First-principles data

According to r2SCAN+D4, a nanosheet of rhombohedral diantimony triselenide (1 layer) (remark: doubtful: it includes the strain energy of another functional's geometry) has a formation energy of -0.23 eV per atom.
According to DFT-PBEsol, ZnInGaTe4 (I-4) has a formation energy of -0.32 eV per atom.
At the SevenNet-0+D3(BJ) (machine-learned potential) level, rhombohedral antimony(III) iodide (R$\bar{3}$, No. 148) shows a formation energy of -0.70 eV per atom. In the lab, it shows a formation enthalpy of -100.4 kJ/mol (hexagonal, 298 K).
At the DFT-PBEsol level, rhombohedral ordered MgS$_{0.8}$Te$_{0.2}$ (R$\bar{3}$m, No. 166) shows a formation energy of -1.31 eV per atom.
According to SevenNet-0 (machine-learned potential), Fe3PtPd4Ni4 (Pm) has a formation energy of -0.03 eV per atom.
According to DFT (LDA), rhombohedral TiKSe$_{2}$ (R3m, No. 160) (remark: doubtful: it includes the strain energy of another functional's geometry) has a formation energy of -1.26 eV per atom.
At the MACE-MPA-0 (machine-learned potential) level, tetragonal Au$_{2}$Y$_{3}$ (P4/mbm, No. 127) shows a formation energy of -0.71 eV per atom.
At the MACE-MPA-0 (machine-learned potential) level, Mg6Te5Se (P31m) shows a formation energy of -0.96 eV per atom.
According to PET-OMat-S (machine-learned potential), NiAs-type chromium(II) telluride (P6$_{3}$/mmc, No. 194) has a formation energy of -0.05 eV per atom.
At the DFT-PBEsol level, orthorhombic Pt$_{3}$Ru (Imm2, No. 44) shows a formation energy of 0.10 eV per atom.
At the SevenNet-l3i5 (machine-learned potential) level, trigonal Zn$_{5}$MgO$_{6}$ (P31m, No. 157) shows a formation energy of -1.64 eV per atom.
At the DFT-PBE level, tetragonal AlNiCoFe (P4mm, No. 99) (remark: doubtful: it includes the strain energy of another functional's geometry) shows a formation energy of -0.29 eV per atom.
At the DFT-PBEsol level, orthorhombic NiCoSi$_{2}$ (Pmm2, No. 25) shows a formation energy of -0.56 eV per atom.
At the AM05 level, monoclinic Rb$_{2}$N$_{2}$O$_{3}$SeS$_{2}$ (Pm, No. 6) shows a formation energy of -0.58 eV per atom.
At the DFT-PBE level, a nanosheet of orthorhombic ordered W$_{0.5}$Mo$_{0.5}$O$_{3}$ (Amm2, No. 38) (1 layer) (remark: doubtful: it includes the strain energy of another functional's geometry) shows a formation energy of -1.99 eV per atom.
At the DFT-PBEsol level, hexagonal GaSr$_{3}$N$_{3}$ (P6$_{3}$/m, No. 176) shows a formation energy of -0.76 eV per atom.
At the r2SCAN+rVV10 level, monoclinic Cs$_{2}$K$_{2}$Ag$_{2}$SbBi (Pm, No. 6) (remark: doubtful: it includes the strain energy of another functional's geometry) shows a formation energy of -0.42 eV per atom.
According to MACE-MPA-0+D3(BJ) (machine-learned potential), cubic barium yttrium tantalate has a formation energy of -3.40 eV per atom.
According to PBE+D3(BJ), tetragonal ordered Sn$_{0.5}$Si$_{0.5}$O$_{2}$ (I4$_{1}$md, No. 109) has a formation energy of -1.98 eV per atom.
According to PET-OMAD-S (machine-learned potential), a nanosheet of monoclinic ordered SnS$_{0.5}$Se$_{0.5}$ (P2$_{1}$/m, No. 11) (1 layer) (remark: doubtful: it includes the strain energy of another functional's geometry) has a formation energy of -0.42 eV per atom.
According to DFT-PBEsol, trigonal ordered GaP$_{0.5}$Sb$_{0.5}$ (P3m1, No. 156) has a formation energy of -0.17 eV per atom.
At the BLYP+D3 level, a nanosheet of rhombohedral ordered InSe$_{0.5}$S$_{0.5}$ (R3m, No. 160) (1 layer) shows a formation energy of -0.61 eV per atom.
At the DFT-PBEsol level, FeNiB2 (Amm2) shows a formation energy of -0.40 eV per atom.
According to DFT-PBEsol, trigonal Zn$_{2}$Mg$_{2}$S$_{3}$Se (P3m1, No. 156) has a formation energy of -1.07 eV per atom.